Task: estimate the evGW0@PBEsol result for V2MoO8 [Cmm2].
Answer: computed direct gap Eg,dir 2.904 eV